Calculated properties

compound  space group  functional  remark  result
Al<sub>2</sub>OS<sub>7</sub>W<sub>2</sub>  Imm2, #44  rev-vdW-DF2  doubtful  electronic density of states near the Fermi level (within about 0.4 eV) 0.283 states/eV per atom
SbZr<sub>2</sub>  I4/mmm, #139  LDA  -  electronic density of states near the Fermi level (within about 0.4 eV) 0.719 states/eV per atom
Rh<sub>5</sub>Sc  Cmmm, #65  TM  -  electronic density of states near the Fermi level (within about 0.4 eV) 1.162 states/eV per atom
MoNb<sub>8</sub>W  P-1, #2  r2SCAN  -  electronic density of states near the Fermi level (within about 0.4 eV) 1.104 states/eV per atom; Hill-averaged shear modulus G<sub>H</sub> 36.32 GPa; E<sub>VRH</sub> 102.5 GPa; highest Γ-point phonon frequency of the simulation cell 220.7 cm⁻¹; ΔH<sub>mix</sub> relative to Nb<sub>4</sub>Mo (I4/m) and Nb<sub>4</sub>W (I4/m) 0.483 meV atom⁻¹; Poisson's ratio (Voigt–Reuss–Hill average) 0.411
Fe4AlGa3Ge4  I4mm  SCAN  -  electronic density of states near the Fermi level (within about 0.4 eV) 0.512 states/eV per atom
Al<sub>9</sub>Ca<sub>2</sub>La  R-3m, #166  HSE12+SOC  -  electronic density of states near the Fermi level (within about 0.4 eV) 0.352 states/eV per atom
C<sub>2</sub>Si<sub>5</sub>Sn<sub>7</sub>  R3m, #160  HISS  -  electronic density of states near the Fermi level (within about 0.4 eV) 0.211 states/eV per atom
Co<sub>4</sub>Ga<sub>6</sub>NiPt  I4/mmm, #139  r2SCAN  -  electronic density of states near the Fermi level (within about 0.4 eV) 0.378 states/eV per atom
Ba<sub>2</sub>CdSn<sub>2</sub>Zn  C2/m, #12  PBEsol  -  electronic density of states near the Fermi level (within about 0.4 eV) 0.384 states/eV per atom; Hill-averaged shear modulus G<sub>H</sub> 24.77 GPa; E<sub>VRH</sub> 60.87 GPa; highest Γ-point phonon frequency of the simulation cell 171.5 cm⁻¹; Poisson's ratio (Voigt–Reuss–Hill average) 0.229; speed of sound (longitudinal, polycrystalline) 3.418 km/s
Al<sub>3</sub>In<sub>5</sub>  Amm2, #38  HSE06  -  electronic density of states near the Fermi level (within about 0.4 eV) 0.395 states/eV per atom; highest Γ-point phonon frequency of the simulation cell 163.2 cm⁻¹
Al<sub>2</sub>Mn  P4/mmm, #123  r2SCAN  -  electronic density of states near the Fermi level (within about 0.4 eV) 0.481 states/eV per atom; electron spin polarization in an energy window around E<sub>F</sub> -32.88 %; highest Γ-point phonon frequency of the simulation cell 398.8 cm⁻¹; largest local magnetic moment (spin contribution) 2.275 Bohr magnetons
In<sub>5</sub>Mg<sub>2</sub>Zr  C222, #21  r2SCAN+SOC  -  electronic density of states near the Fermi level (within about 0.4 eV) 0.444 states/eV per atom
MnPt<sub>4</sub>Ta<sub>2</sub>V  Cmmm, #65  PBEsol+SOC  -  electronic density of states near the Fermi level (within about 0.4 eV) 0.746 states/eV per atom; largest local magnetic moment (spin contribution) 2.802 Bohr magnetons; largest magnitude of the atomic orbital moment μ<sub>L</sub> 0.028 Bohr magnetons
As<sub>6</sub>Ge<sub>3</sub>MgZn<sub>2</sub>  C2, #5  r2SCAN  -  electronic density of states near the Fermi level (within about 0.4 eV) 0.085 states/eV per atom
CuC2P3  Cmcm  rVV10  -  electronic density of states near the Fermi level (within about 0.4 eV) 0.311 states/eV per atom
As<sub>3</sub>Cu<sub>4</sub>Hg<sub>4</sub>P  I4mm, #107  r2SCAN  -  electronic density of states near the Fermi level (within about 0.4 eV) 0.326 states/eV per atom
Ni4Sn5Ge3  P-43m  LDA  doubtful  electronic density of states near the Fermi level (within about 0.4 eV) 0.356 states/eV per atom
NZnZr<sub>2</sub>  C2/m, #12  optPBE-vdW  -  electronic density of states near the Fermi level (within about 0.4 eV) 0.510 states/eV per atom
MoCo4Rh2Ga  P4/mmm  LDA  -  electronic density of states near the Fermi level (within about 0.4 eV) 1.172 states/eV per atom
COTi<sub>8</sub>  Fm-3m, #225  mBEEF  -  electronic density of states near the Fermi level (within about 0.4 eV) 0.992 states/eV per atom; ΔH<sub>mix</sub> relative to Ti<sub>4</sub>O (Pm-3m) and Ti<sub>4</sub>C (Pm-3m) -26.98 meV atom⁻¹
AsCu<sub>3</sub>S<sub>4</sub>  Pmn2<sub>1</sub>, #31  PBEsol  -  electronic density of states near the Fermi level (within about 0.4 eV) 0.211 states/eV per atom
Co<sub>4</sub>Cu<sub>2</sub>Ni<sub>3</sub>Pt<sub>3</sub>  I4/mmm, #139  r2SCAN  -  electronic density of states near the Fermi level (within about 0.4 eV) 0.783 states/eV per atom; electron spin polarization in an energy window around E<sub>F</sub> -59.94 %; highest Γ-point phonon frequency of the simulation cell 262.5 cm⁻¹; largest local magnetic moment (spin contribution) 2.085 Bohr magnetons; ΔH<sub>mix</sub> relative to Co<sub>2</sub>Pt<sub>3</sub>Cu (P4/mmm) and Co<sub>2</sub>Ni<sub>3</sub>Cu (P4/mmm) -19.36 meV atom⁻¹
Mn8B3C  #89  LDA  -  electronic density of states near the Fermi level (within about 0.4 eV) 1.052 states/eV per atom
CrMo<sub>2</sub>V<sub>2</sub>  I4mm, #107  LDA  -  electronic density of states near the Fermi level (within about 0.4 eV) 0.703 states/eV per atom